crystal & space group & system & theory & remark & result \\
\hline
bare Ru(0001) & - & N atom (bonded to 2 H and C, and to Ru of the surface) of intact adsorbed tBuNH2, coverage 0.99 per nm² & r²SCAN ΔSCF on r²SCAN+rVV10 geometries & not checked against measurements & core-level N 1s binding-energy shift (relative to N bonded to 2 H and C in gaseous tBuNH2, after adding the adsorbate-free surface's work function) 0.05 eV; initial-state part of the N 1s shift (relative to N bonded to 2 H and C in gaseous tBuNH2, after adding the adsorbate-free surface's work function) 3.11 eV; final-state (screening) part of the N 1s shift (relative to N bonded to 2 H and C in gaseous tBuNH2, after adding the adsorbate-free surface's work function) -3.06 eV \\
amorphous In-Zn oxide (In:Zn = 1:3) & - & O atom (bonded to 2 In and 2 Zn at 1.93 to 2.31 Å), defect-free, quenched sample 4 & r2SCAN & such values missed their lab check; a learned potential made the glass & ¹⁷O quadrupole coupling C_Q (eQV_zz/h) 2.08 MHz; asymmetry parameter of the nuclear quadrupole interaction 0.52 \\
H-terminated Si(111) with one H per top-layer Si atom & - & etch step (*Si)3SiF + HF(g) + NH3(g) → (*Si)2SiF2 + *SiH + NH3(g) (HF breaking the Si-Si back bond, with NH3 as the proton's relay), cell area 1.15 nm² & ωB97M-V//r²SCAN+rVV10 & r2SCAN+rVV10 missed its lab check on barriers; a higher saddle may lie on the way; the saddle covers only a later part of the step & activation barrier relative to the adsorbed state 1.68 eV; transition state energy with respect to the separated reactants 0.80 eV \\
gaseous FeCp2 & - & name: bis(cyclopentadienyl)iron & ωB97M-V//ωB97X-D3(BJ) & may be wrong, to judge by measurements & vertical ionization energy 6.55 eV \\
perovskite BaTiO$_3$:Ca (5 Ca_Ba per 8 f.u.) & - & 1 SQS, SG Pmm2, stress = 0, pseudocubic a ≤ b ≤ c & r²SCAN+rVV10 & not checked against measurements; the perovskite cell's tilts and polarity may come from its cation order; the cell is polar, so this may be a frozen ferroelectric's response; includes local shifts around the defects & ionic polarisation (point-charge model, formal valences) 34.1 μC/cm2 \\
iridium(IV) oxide & P4$_2$/mnm & Ru in an interstitial position & r2SCAN & - & q$_{Bader}$(Ru) 1.34 e; μ(Ru) 0.0 μ_B; defect relaxation volume 13.1 Å³; shortest Ru-O interatomic distance 1.99 Å; shortest Ru-Ir interatomic distance 2.44 Å \\
W & Im-3m & I trapped at a vacancy & RPBE on rescaled r²SCAN geometries & not checked against measurements; the small cell strains the interstitial, raising its energy & log₁₀(N$_{vac}$/N$_{host}$) for a trapped I fraction of 0.5 at T = 100 °C -163.7; log₁₀(N$_{vac}$/N$_{host}$) for a trapped I fraction of 0.5 at T = 400 °C -90.5; log₁₀(N$_{vac}$/N$_{host}$) for a trapped I fraction of 0.5 at T = 800 °C -56.6 \\
alpha-quartz silicon(IV) oxide & - & Ir atom occupying a Si lattice site, total magnetic moment 0 μB for q = +1 and 1 μB for q = 0, metastable configuration at q = 0 & HSE06 & such energies were too low in their lab check & vertical transition energy for radiative electron capture, initial charge state +1 3.82 eV; vertical optical ionization energy, electron to the conduction band, initial charge state 0 6.56 eV; photon energy of vertical emission on hole capture at charge 0, if radiative 1.26 eV; optical ionization energy (vertical) for hole detrapping from charge +1 4.01 eV \\